Calculated properties

1. Mo5Se7Te3 (Cm): PET-OMAD-S+D3(BJ) (machine-learned potential) E_form -0.55 eV/atom
2. ordered Hf₀.₅Zr₀.₅SiO₄ (I4̄m2, tetragonal), neutral Li in an interstitial position, 36-atom cell, μi = μi(pure element): PET-OMat-S (machine-learned potential) formation enthalpy -0.64 eV
3. PtPdGeSi (Pmn21), neutral Pd vacancy, 32-atom cell, from the pure elements: PBE (remark: doubtful: it includes the strain energy of another functional's geometry) formation enthalpy 0.92 eV
4. VNbO₅ (0 1 0) (Cm, monoclinic), thickness t = 3.7 Å: HSE06 electron affinity χ 4.10 eV
5. Y₃LaO₆ (P3m1, trigonal), Zr replacing Y (site 1 of 3), site fraction 1/12: PBE (remark: doubtful: the moment doesn't fit the electron count, so bands are partly filled on this k-mesh) total spin magnetic moment of the cell 0.823 Bohr magnetons, maximum atom-resolved spin moment 0.196 Bohr magnetons
6. CoMnB₂ (I4̄m2, tetragonal), neutral Mn-site vacancy, 32-atom cell, μi = μi(pure element): PBEsol formation enthalpy 2.64 eV
7. ordered Mg₀.₅Hg₀.₅Te (112̄0) (R3m, rhombohedral), thickness t = 6.9 Å: LDA (remark: doubtful: it includes the strain energy of another functional's geometry) surface energy γ 0.35 J/m^2
8. diamond-cubic Ge (Fd-3m), (110) surface, 6.0 Å film, hydrogen-capped: PBEsol ionization potential 4.56 eV
9. Al₄CuPt (112̄0) (R3̄m, rhombohedral), thickness t = 6.2 Å: PBE theoretical VBM–CBM gap 0.00 eV
10. C, atomically thin sheet: HSEsol (remark: doubtful) WF 4.34 eV
11. MgSiO₃ (112̄0) (R3c, rhombohedral), thickness t = 9.7 Å: r2SCAN surface energy γ 1.40 J/m^2
12. ordered Mg₀.₇₅Zn₀.₂₅F₂ (Immm, orthorhombic): PBEsol mass density 3.622 g/cm³, avg. NN distance rNN 1.992 angstrom, length of lattice vector a 6.153 angstrom, b-axis lattice constant 6.568 angstrom, cell length c 6.586 angstrom, average distance from Mg to its 6 nearest neighbors 1.995 angstrom
13. TaHfTe₄ (P2/m, monoclinic), I replacing Te (next to 1 Hf and 2 Ta), 12.5% I doping: optB88-vdW (remark: doubtful: the cells may differ in a second way, such as a distortion that only some of them made, so their differences needn't come from the stated change) D(E) averaged from about 0.4 eV below to about 0.4 eV above EF 0.458 states/eV per atom
14. ordered CdS₀.₅Se₀.₅ (P4̄m2, tetragonal), ε_biaxial = +3%, strain plane (001): PW91 theoretical maximum bandgap in the neighbourhood of the Fermi energy 0.683 eV, theoretical occupied-unoccupied gap 0.683 eV
15. AlCu₅ (P2/m, monoclinic): MACE-MPA-0 (machine-learned potential) modulus of rigidity (Hill average) 42.95 GPa, Young's modulus E in the Hill approximation 115.9 GPa
16. Al₂CuO₄ spinel: PBE (remark: doubtful: the average over energy may be far from the value at the Fermi level itself, and can even change the other way) D(E) averaged from about 0.4 eV below to about 0.4 eV above EF 0.447 states/eV per atom, spin polarization around the Fermi energy -76.50 %
17. 3C-GaP, Si replacing Ga, site fraction 1/16: PBE length of lattice vector a 5.497 angstrom, average nearest-neighbor distance at the 4-coordinate dopant site 2.300 angstrom, per-atom volume change ΔV/V0 -0.409 %
18. ordered Ba₀.₂₅Sr₀.₇₅ (Fm3̄m, cubic): PET-OMAD-S (machine-learned potential) modulus of rigidity (Hill average) 6.31 GPa, Young's modulus E in the Hill approximation 15.74 GPa, ΔE_mix vs. Im3̄m Ba and Im3̄m Sr 0.795 meV per atom, Hill-averaged Poisson ratio 0.247
19. ordered Ge₀.₁₂₅Si₀.₈₇₅ (R3m, rhombohedral): LDA length of lattice vector a 3.843 angstrom, cell length c 37.61 angstrom
20. ordered Ge₀.₅Si₀.₅O₂ (0 1 0) (Pc, monoclinic), thickness t = 10.2 Å: PBE+D3 (remark: doubtful: it includes the strain energy of another functional's geometry) surface energy γ 1.42 J/m^2
21. ZrTiSi2, (100) film, about 7 Å thick (on the ordered crystal's own axes), with Hf for the outermost Ti: PBEsol WF 3.63 eV
22. CrNbN (P4/nmm, tetragonal), Bi replacing Nb, 12.5% Bi doping: r2SCAN D(E) averaged from about 0.4 eV below to about 0.4 eV above EF 0.408 states/eV per atom
23. ordered Cd₀.₅Zn₀.₅S₀.₇₅Te₀.₂₅ (112̄0) (P3m1, trigonal), thickness t = 8.1 Å: PBEsol theoretical VBM–CBM gap 1.53 eV
24. ordered Mg₀.₅Zn₀.₅Se (P3m1, trigonal): PET-OMAD-S (machine-learned potential) volume per atom 24.2 Å³/atom
25. TlLaMg (P6̄2m, hexagonal): PBEsol (remark: doubtful: it includes the strain energy of another functional's geometry) E_form -0.43 eV/atom
26. NiPdFeMn (P4mm, tetragonal): PBEsol length of lattice vector a 2.670 angstrom, cell length c 7.002 angstrom, mass density 9.177 g/cm³, avg. NN distance rNN 2.522 angstrom, minimum distance between any two atoms 2.471 angstrom
27. PdPtSe₂S₂ (Pc, monoclinic), atomically thin sheet, 2L: rev-vdW-DF2 conduction-band effective mass 0.58 m₀
28. Co₃Nb₂Ta (P4/mmm, tetragonal), W replacing Nb, site fraction 1/8: PBEsol substitution energy 0.70 eV
29. ordered MgS₀.₅Se₀.₅ (P4̄m2, tetragonal), neutral S self-interstitial, 32-atom supercell: PBEsol greatest distance moved by any host atom 1.077 angstrom
30. Sc2InGaAl2N6 (Amm2): PBE (remark: doubtful: the cell and its end members may not have kept one structure) mixing enthalpy with respect to I4mm ScInAlN₃ and I4mm ScGaAlN₃ 15.18 meV per atom
31. Sb2Se2Te (R3m), sheet, 2 layers: PBE+D3(BJ) theoretical VBM–CBM gap 0.35 eV
32. PtS2 (Pnnm), (001) surface, 3.7 Å film: PBEsol theoretical min. direct gap 1.567 eV